| Compound | System | Functional | Remark | Result |
|---|---|---|---|---|
| elementary step H2* → 2H* on Mo(110) in the presence of 4.5 N(CH3)2* per nm² | 1.12 nm² cell | rev-vdW-DF2 | this method missed its lab check on clean surfaces' barriers; the layer rearranges into a higher form than its reference, and a lower one may exist; any barrier to entering the layer is left out; no saddle, as the path falls straight to the products | maximum energy along the proposed reaction path, relative to the gas-phase reactant -0.02 eV |
| Ir(111) with a (2×2) O adlayer at quarter-monolayer coverage in fcc hollows | band of the symmetric Pt-C stretch of CH3 bonded to Pt (one mode per cell) at the reacting site after the step Pt(MeCp)Me3 → C9H15Pt* + H* (Pt(MeCp)Me3 dissociates at a C-H bond of the ring's methyl), 1.0 nm² cell | r2SCAN+rVV10 | such values missed their lab check in r2SCAN+rVV10; the product may have lower forms | harmonic normal-mode frequency 575 cm⁻¹; vibrational wavenumber in the harmonic approximation with hydrogen exchanged for deuterium 527 cm⁻¹ |
| pristine (100) facet of TiN | one impact of a neutral 50 eV Ar atom, incident at 30° from the normal, on a line that passes 0.06 Å from N at the top and 1.98 Å from Ti 0.2 Å below the top, slab at 0 K | RPBE on r2SCAN geometries | not checked against measurements; one trajectory, not a mean | permanent energy change of the relaxed substrate and any sputtered or scattered species at rest, referenced to the unbombarded substrate and free projectile 4.34 eV |
| hydrolytic cleavage of the silicon–oxygen bond of the SiO2 model compound Si(OSiH3)F2-OSiH3 by H3O⁺ in aqueous acid | 1 further explicit water, etchant at 1 mol/L, associative path | ωB97M-V/C-PCM//B3LYP-D4 | this method missed its lab check; with so few waters the separated reactants lie too high, so the etchant seems too reactive | free energy of the pre-reaction complex with respect to the isolated reactants at 25 °C 48.4 kJ mol⁻¹; Gibbs free energy at 25 °C of adduct intermediate Int1 referenced to the infinitely separated reactants 89.9 kJ mol⁻¹; Gibbs free energy of the second transition state (H transfer) relative to the separated reactants at 25 °C 112.9 kJ mol⁻¹; ΔG(IM2) relative to isolated reactants (adduct, T = 25 °C) 81.4 kJ mol⁻¹; Gibbs energy of the third reaction intermediate (adduct) minus the summed Gibbs energies of the individual reactants at 25 °C 84.3 kJ mol⁻¹; Gibbs free energy of TS3 (H transfer) relative to the separated reactants at 25 °C 100.2 kJ mol⁻¹ |
| reaction CH3* → CH2* + H* on Si-terminated tetragonal WSi2(112) precovered with 4.8 CH3 per nm² | 1.24 nm² cell | harmonic transition-state theory on rev-vdW-DF2 | this method missed its lab check on clean surfaces' barriers; the surface itself rearranges | log10(k_f/s⁻¹) at 200 °C 8.9; log10(k_f/s⁻¹) at 300 °C 9.5; log10(k_f/s⁻¹) at 400 °C 10.0; log10 of the reverse rate constant in s⁻¹ at 300 °C, per site at unit coverages 5.7 |
| polar Pca2₁ ZrO2 with cation-site fractions of 6.25% Zn and 6.25% W | stress-free, one quasi-random Zr28Zn2W2O64 cell, uniform polarization reversal with oxygen crossing the cation planes, through Pbcm | r²SCAN | not checked against measurements | polarization switching barrier 125.3 meV per formula unit; ΔE(reversed − initial), same dopant site occupancy 3.1 meV per formula unit; spontaneous polarization P_s (half the switched charge along c) 71.2 μC/cm2 |
| amorphous InZnO_x (In/Zn = 1/3) | In atom (neighbours O at 2.11, 2.15 and 2.26 Å; H at 1.84 and 1.87 Å; nearest metal In at 3.18 Å; 1.74 Å from the defect) at an O vacancy holding two H (charge 0; as two H on metals; the missing O was bonded to 3 In and 1 Zn; nearest metals In at 1.7 Å, Zn at 2.3 Å, In at 2.4 Å, In at 2.7 Å and In at 3.6 Å) | r²SCAN | not checked against measurements; a learned potential made the glass; with the core hole its sign may differ | ΔE_B(In 1s, initial state) with respect to the pristine-film In average 0.35 eV; initial-state In 1s core-level shift (CLS) from the same atom's binding energy in the pristine structure 0.37 eV |
| aqueous [Ga(H2PO4)3(H2O)3] complex | octahedral, singlet, ligand bound by 3 phosphoryl O, protonated at phosphoryl O ×6; ligand, in any protonation state: phosphate | B3LYP-D4/C-PCM with no outer waters | a structure keeps a stray imaginary mode | shortest interatomic distance from Ga to the ligand's phosphoryl O 1.929 Å; maximum Ga–O_phosphoryl distance 1.945 Å; min. Ga–water bond length 2.027 Å; longest Ga–O(H2O) bond 2.070 Å |
| α-Ga2O3 (R-3c) with Ce on 1.56% of the Ga sites (6.5×10²⁰ cm⁻³) | periodic array of neutral dopants, at the undoped r2SCAN lattice, no spin-orbit coupling | r²SCAN | not checked against measurements; dopant states pin the Fermi level, so the carrier count is an estimate | calculated mean energy of the minority-spin in-gap impurity band above the valence band maximum 0.12 eV; calculated lower edge of the spin-down (minority) in-gap impurity band relative to E_V 0.09 eV; calculated upper edge of the minority-spin impurity band in the gap, measured from the valence band maximum 0.14 eV; electron filling of the in-gap impurity band (minority spin) 100 %; Ce site-projected character of the minority-spin impurity band (IB) within the bandgap 7 %; percentage of the dopant-induced minority-spin band in the gap residing on the atoms next to cerium 44 % |
| vacant O site near the amorphous Al2O3/monolayer WSe2 interface | 2.1 Å into the amorphous Al2O3 from interface 1, at a site bonded to 3 Al | HISS | one site in one model; one charge is only metastable; not converged with the cell's size; a lower structure may be missing; the same calculation in HSE06 missed its lab check | E_t − E_V (+2/+1, ML WSe2) 2.28 eV; E_t − E_V (+2/0, ML WSe2) 1.89 eV |
| gas-phase dissociative ionization e⁻ + InMe2(SMe) → InMe2 + SMe⁺ (rearranged) + 2 e⁻ | - | r2SCAN-D4//ωB97X-D3(BJ) | not checked against measurements | 0 K thermochemical limit for the reaction 10.98 eV |
| a single Au adatom on Nb(100) | - | transition-state theory on PBEsol with r2SCAN+rVV10's prefactor | the same calculation in r2SCAN+rVV10 missed its lab check on barriers; the prefactor is assumed, and may be tenfold off | exchange frequency per pathway with a surface atom at 25 °C 8.8e-07 s⁻¹; exchange frequency per pathway with a surface atom at 100 °C 0.0040 s⁻¹; exchange frequency per pathway with a surface atom at 250 °C 59 s⁻¹; exchange frequency per pathway with a surface atom at 400 °C 12000 s⁻¹ |